Computed values

Calculations on lanthanum palladium antimonide (LaPdSb) [P6$_{3}$/mmc] with r2SCAN+rVV10 (remark: has imaginary modes) yield a most negative vibrational frequency of the lattice of -33 cm^-1.